Calculated properties

At the r2SCAN+rVV10 level, AlPN2 [#51] shows a mean density of states in a window of roughly ±0.2 eV centred on E_F of 0.228 states/eV per atom. According to LDA, AuAg3 [#65] (+3.6% [010]/[100] shear strain) has a mean density of states in a window of roughly ±0.2 eV centred on E_F of 0.276 states/eV per atom, a strain-induced change in total energy of 3.077 meV atom⁻¹ and a shear component of the stress tensor of 1.724 GPa. At the PBEsol level, LaYTi2S6 [#225] shows a mean density of states in a window of roughly ±0.2 eV centred on E_F of 0.412 states/eV per atom. At the r2SCAN level, VAl [#187] (biaxial ε_∥ = +4.5%, (0001) plane) shows a mean density of states in a window of roughly ±0.2 eV centred on E_F of 0.622 states/eV per atom and a mean carrier speed at the Fermi energy of 3.898 10⁵ m/s.